Calculated properties

Within HSE, a Rh-on-Si substitution in β-silicon nitride (P6₃/m) (net spin 3 μB at charge -2 and 2 μB at charge -3, in a metastable form at charge -3) (remark: one charge is never the lowest (negative U); such values missed their lab check) is found to have a relaxation energy in charge state -2, from the equilibrium geometry of charge state -3 of 1.34 eV, a S (q = -2, from the q = -3 geometry) of 52, a 1D effective phonon energy ħΩ, charge -2, -2/-3 CCD of 22 meV, a relaxation energy in charge state -3, from the equilibrium geometry of charge state -2 of 0.70 eV, a S (q = -3, from the q = -2 geometry) of 28 and a 1D effective phonon energy ħΩ, charge -3, -2/-3 CCD of 19 meV. Within RPBE on rescaled r²SCAN geometries, the Ti_Ru–Ti_Ru defect pair in ruthenium metal (Ru) (P6₃/mmc) (96-site supercell) (remark: the same calculation in r2SCAN missed its lab check on indium's pairs in Cu and Ag) is found to have a binding energy of the lowest-energy configuration found (positive = attractive) of -0.008 eV. Within optB88-vdW//rev-vdW-DF2, PO(ads) on Rh(111) (remark: the same calculation in rev-vdW-DF2 missed its lab check) is found to have a formation energy relative to H₂O(g), PH₃(g) and H₂(g) of -2.23 eV. An O atom (neighbours Ga at 1.82 Å (which has 4 O), Ga at 1.91 Å (5 O), Ga at 1.93 Å (5 O); 2.64 Å from the defect) at an O vacancy (charge +2; the missing O was bonded to 3 Ga; nearest metals Ga at 2.6 Å, Ga at 2.8 Å, Ga at 2.8 Å, Ga at 3.0 Å and Ga at 3.2 Å) in Ga₂O₃ (amorphous) was studied in r²SCAN (remark: such values missed their lab check; a learned potential made the glass), where its oxygen-17 quadrupolar coupling C_Q equals 4.86 MHz and its electric field gradient asymmetry parameter equals 0.16. An O atom (neighbours Ga at 1.81 Å (which has 4 O), Ga at 1.85 Å (3 O), Ga at 1.92 Å (5 O); 3.21 Å from the defect) at an O vacancy (charge +1; the missing O was bonded to 2 Ga and 2 Zn; nearest metals Ga at 1.7 Å, Zn at 2.0 Å, Ga at 2.5 Å, Zn at 2.7 Å and Zn at 2.9 Å) in amorphous gallium zinc oxide with an atomic Ga:Zn ratio of 1:1 was studied in LAK on r²SCAN geometries (remark: a learned potential made the glass; this form is never the stable one in HSE06), where its atomic s spin population ρs in the PAW sphere equals 0.003 electrons and its p spin population ρp inside the atom's PAW sphere equals 0.045 electrons. copper (Cu) (Fm-3m) (in biaxial tension in (111), equal strains in the plane, free along its normal) was studied in r²SCAN, where its frequency of the softest non-translational phonon mode in a small supercell under 8% biaxial strain (negative values denote imaginary modes) equals 1.75 THz and its frequency of the softest non-translational phonon mode in a small supercell under 10% biaxial strain (negative values denote imaginary modes) equals 1.27 THz. Within HSE, Al on Si's site next to Ga on Si's site in diamond cubic Si (Fd-3m) (charge -1, spin 1/2, about C3v symmetry) is found to have a total aluminum spin population of 0.26 electrons, a total gallium spin population of 0.28 electrons and a total silicon spin population of 0.47 electrons. the gas-phase dissociation tBuSH → tBu + SH (parent molecule: tert-butanethiol) was studied in PBE0-D3(BJ)//ωB97X-D3(BJ) (remark: not checked against measurements), where its D_0 equals 2.90 eV. an adlayer of CHC on Si-terminated IrSi(011) (axes b < a < c) (1.57 nm² cell) was studied in rev-vdW-DF2, where its surface work function at 0.6 adsorbates/nm² equals 4.80 eV, its average QTAIM (Bader) charge per adsorbate at 0.6 nm⁻² equals -1.63 e, its surface work function at 2.5 adsorbates/nm² equals 4.33 eV, its average QTAIM (Bader) charge per adsorbate at 2.5 nm⁻² equals -1.69 e, its surface work function at 10.2 adsorbates/nm² equals 3.65 eV and its average QTAIM (Bader) charge per adsorbate at 10.2 nm⁻² equals -0.55 e. Within ωB97M-V/C-PCM//B3LYP-D4, Si-Si oxidation in the Si(SiH₃)₂(OH)-SiH₃ silicon cluster model by H₂O₂(aq) (1 further explicit water, etchant at 1 mol/L, multistep oxidation) (remark: this method missed its lab check) is found to have a ΔG‡ at 25 °C (maximum rise in G from the reactants or any prior minimum) of 126.2 kJ mol⁻¹ and a log10 k (Eyring, per bond, k in s⁻¹, 25 °C, 1 M etchant) of -9.3. Within r²SCAN+rVV10, the reaction Si-Si + HF → Si-F + H-Si of one molecule with one Si-Si bond in Si-rich a-SiN:H with 13 at.% H (Si₅₂N₅₆H₁₆ model) (at one 2.56 Å bond picked for a low transition state, with the attacked Si bonded to 1 H, 2 N and 1 Si, and the leaving Si to 1 N and 3 Si at angles of 89°, 118° and 126° to the bond) (remark: the glass is a bond-switching model) is found to have a change in zero-point energy on forming the prereaction complex from the gas-phase molecule and the empty glass of 0.06 eV and a ZPE correction to the reaction energy (from the gas-phase molecule and pristine glass) of 0.06 eV. Ge-substituted InAs (F-43m, 1.56% Ge occupancy on the As site, 2.8×10²⁰ cm⁻³) (periodic array of neutral dopants, at the undoped r2SCAN+rVV10 lattice, no spin-orbit coupling) was studied in LAK on r²SCAN geometries (remark: not checked against measurements), where its EV − EF (undoped host with the same number of holes in jellium) equals 0.111 eV. Within B2GP-PLYP-D3(BJ)//ωB97X-D3(BJ), the gas-phase dissociation RuCpH(CO) → RuH(CO) + Cp (remark: not checked against measurements) is found to have a D_0 of 4.03 eV. A Sc-on-Hf substitution in ferroelectric orthorhombic hafnium dioxide was studied in r²SCAN, where its N_unpaired (q = +1) equals 0.0, its N_unpaired (q = 0) equals 1 and its N_unpaired (q = -1) equals 0.0. A Ga atom (bonded to 4 O at 1.76 to 1.90 Å) in underdense amorphous InGaZnO₄ of density 5.53 g/cm³ (defect-free, quenched sample 5) was studied in LAK on r²SCAN geometries (remark: such values missed their lab check; a learned potential made the glass), where its gallium-71 quadrupolar coupling C_Q equals -26.5 MHz. V(W)-mediated In(W) diffusion in bcc tungsten (path: the lowest for long-range travel) was studied in RPBE, where its migration energy ΔEm equals 2.00 eV. the gas-phase oxidative addition Rh(C2H4)Cp + HI → RhH(C2H4)CpI was studied in ωB97M-V//ωB97X-D3(BJ) (remark: this method missed its lab check on transition metals' reaction enthalpies), where its ΔH_rxn at 298 K equals -172.6 kJ mol⁻¹, its ΔG_rxn (100 °C, 1 bar) equals -117.1 kJ mol⁻¹, its ΔG_rxn (200 °C, 1 bar) equals -101.8 kJ mol⁻¹, its ΔG_rxn (300 °C, 1 bar) equals -86.6 kJ mol⁻¹ and its ΔG_rxn (400 °C, 1 bar) equals -71.3 kJ mol⁻¹. A Ga atom (neighbours O at 1.81, 1.85, 1.86 and 1.86 Å; nearest metal Ga at 3.15 Å; 3.82 Å from the defect) at an O vacancy (charge +2; the missing O was bonded to 3 In and 1 Ga; nearest metals In at 2.4 Å, In at 2.4 Å, In at 2.7 Å, Ga at 3.0 Å and Ga at 3.5 Å) in amorphous indium gallium oxide with an atomic In:Ga ratio of 3:1 was studied in r²SCAN (remark: such values missed their lab check; a learned potential made the glass; includes a lasting rearrangement of the glass), where its gallium-71 quadrupolar coupling C_Q equals -10.4 MHz and its electric field gradient asymmetry parameter equals 0.73. A Ga-on-C substitution in 4H-silicon carbide (4H polytype, hexagonal (h) C site, charge -1, no free-carrier scattering, 1e20 defects/cm³, 300 K, relaxation-time approximation) was studied in PBEsol (partly with r²SCAN force constants) + T-matrix and Boltzmann transport (remark: the same calculation in r2SCAN missed its lab check on dopants that give free carriers; the defect's scattering is probably a little low), where its phonon frequency at 50% cumulative lattice thermal conductivity equals 2.5 THz and its phonon MFP at 50% thermal conductivity accumulation equals 1500 nm. O_i in a-In-Ga-Zn-O (In:Ga:Zn = 1:1:2) (at a site where it rests at charge 0 as a peroxide ion, with O bonded to Ga at 1.96 Å, Zn at 2.06 Å, and O bonded to Ga at 1.88 Å, Zn at 1.93 Å) was studied in r²SCAN (remark: a learned potential made the glass; not checked against measurements, and a related check on crystals missed; a single hole may be bound too weakly; one site in one model; the holes would rather be in the valence band), where its (0/-) level's depth below the conduction band minimum equals 1.57 eV and its (0/-) level relative to the valence band maximum equals -0.25 eV. Within ωB97X-D3(BJ), gaseous BMe3(OH2)⁺ (doublet, cation of: aquatrimethylboron) is found to have a shortest B–C bond length (central atom to ligand) of 1.565 Å, a largest B–C separation between centre and ligand of 2.076 Å, a r(B-O) of 1.558 Å, a narrowest C–B–C angle of 101 °, a widest angle at boron between two B–C bonds of 129 ° and a C-B-O bond angle (min.) of 99 °. Mn interstitial migration in monoclinic zirconium oxide (path: the lowest for long-range travel along one line, charge +3) was studied in GGA-PBEsol (remark: a rival form or path lies close; not checked against measurements), where its migration volume (positive if pressure raises the barrier) equals 6.3 Å^3. A Ga atom (bonded to 5 O; 3.73 Å from the defect) at an O vacancy (charge +2; the missing O was bonded to 2 In and 2 Zn; nearest metals In at 2.2 Å, Zn at 2.3 Å, Zn at 2.4 Å, In at 2.5 Å and In at 3.4 Å) in amorphous In-Ga-Zn oxide (In:Ga:Zn = 4:2:3) was studied in r²SCAN (remark: such values missed their lab check; a learned potential made the glass), where its gallium-71 quadrupolar coupling C_Q equals -12.6 MHz and its electric field gradient asymmetry parameter equals 0.73. gaseous ZnEt(NHMe)⁻ (doublet, anion of: ethyl(methylamido)zinc) was studied in ωB97X-D3(BJ) (remark: the ion is at best metastable), where its Zn partial atomic charge (Hirshfeld) equals -0.08 e, its net Hirshfeld charge on the Et ligand equals -0.45 e, its Hirshfeld charge on the methylamido ligand equals -0.48 e, its Hirshfeld spin on Zn equals 0.77, its Hirshfeld spin population of the C2H5 ligand equals 0.15 and its Hirshfeld spin population on the methylamido ligand equals 0.09. An In atom (bonded to 5 O; 3.37 Å from the defect) at interstitial H (charge -1; as H on metal; nearest metals In at 1.8 Å, Zn at 2.2 Å, Zn at 2.5 Å, Zn at 3.2 Å and In at 3.3 Å) in amorphous In-Ga-Zn oxide (In:Ga:Zn = 5:1:6) was studied in r²SCAN (remark: not checked against measurements; a learned potential made the glass; usually not the lowest form at this charge; without the cell's charged background, about 0.2 eV higher per unit of positive charge; with the core hole its sign may differ), where its ΔEB(In 1s, initial state) with respect to the pristine-film In average equals -0.45 eV and its change in the atom's initial-state In 1s binding energy on introducing the defect equals -0.08 eV. the gas-phase silylation Pt(acac)2 + SiH4 → Pt(SiH3)(acac) + Hacac (Hacac: acetylacetone (enol), acac: acetylacetonate) was studied in ωB97X-D3(BJ) (remark: a species has a lower, rearranged form), where its ΔS_rxn at 298 K and 1 bar equals 84.1 J/(mol K) and its ΣZPE(products) − ΣZPE(reactants) equals -0.6 kJ mol⁻¹. A Ga atom (bonded to 3 Cl, and to O of the surface) of intact adsorbed GaCl3 on amorphous SiO2 with 4.1 OH per nm² (coverage 0.69 per nm²) was studied in PBEsol ΔSCF on r²SCAN+rVV10 geometries (remark: its lab check passed, but had no case like this; one small patch, and a learned potential made the glass; the surface is metastable, as it has a lower form; its calibration, in a metal, may not carry over), where its Ga 2p3/2 XPS binding energy referred to the vacuum level of the surface before adsorption and calibrated to a single measured peak equals 1124.12 eV. the cesium–lutetium neutral-atom pair in isolation (lowest electronic state found, head-on collision, by centre-of-mass energy) was studied in scalar-relativistic LDA (remark: not checked against measurements), where its minimum approach distance at an energy of 1 eV equals 2.469 Å, its minimum approach distance at an energy of 3 eV equals 2.226 Å, its minimum approach distance at an energy of 10 eV equals 1.909 Å, its minimum approach distance at an energy of 30 eV equals 1.600 Å, its minimum approach distance at an energy of 100 eV equals 1.272 Å and its minimum approach distance at an energy of 300 eV equals 0.998 Å. Within optB88-vdW//rev-vdW-DF2, SiICH₂CHCH₂* decomposition to CH₂CHCH₂* + SiI* on an Si-terminated MnP-type RhSi(011) slab with axes labelled so that b < a < c (remark: the same calculation in rev-vdW-DF2 missed its lab check) is found to have a barrier height from the adsorbed reactant to the transition state of 0.88 eV. Within r²SCAN+rVV10//rev-vdW-DF2, the reaction Al(EtCp)Cl* → AlCl* + (EtCp)* on Al-terminated RuAl(100) (remark: the same calculation in rev-vdW-DF2 missed its lab check; no saddle, and the path may rise further) is found to have a barrier along the proposed path, relative to the adsorbed reactant of 0.66 eV. Within ωB97M-V/SMD//B3LYP-D4, the first transition state in the aqueous cleavage of the Si-O bond of Si(OSiH3)2F-OSiH3 (a cluster model of SiO2) by HF (3 further explicit waters, etchant at 1 mol/L, associative path; at this point: Si-F forms and H transfer) is found to have a Wiberg bond order between the central Si and the leaving O of 0.72, an IAO net charge q(Si) of the central atom of 1.96 e, a q_IAO(leaving O) of -1.01 e and a Si-F WBO (bond being formed) of 0.20. The reaction O-H* + BuCN → O-(BuCN·H)* (BuCN = pentanenitrile) on amorphous Al₂O₃ with 7.2 OH/nm² (1.11 nm² cell) was studied in optB88-vdW//r²SCAN+rVV10 (remark: r2SCAN+rVV10 missed its lab check on barriers; a higher saddle may lie on the way; one patch of a glass that a learned potential made; the slab has a lower form), where its Ea from the adsorbed state equals 1.33 eV and its ETS − E(separated reactants) equals 0.05 eV.